Compound, Space group, lab value, Theory, Formation energy [eV/atom]
InS (indium monosulfide), "Fm-3m, No. 225", InS (Pnnm): formation enthalpy = -138.1 kJ/mol (298.15 K), rev-vdW-DF2, -0.54
CuAgHgSnS4, "I-4, No. 82", -, PET-OMat-S (machine-learned potential), -0.27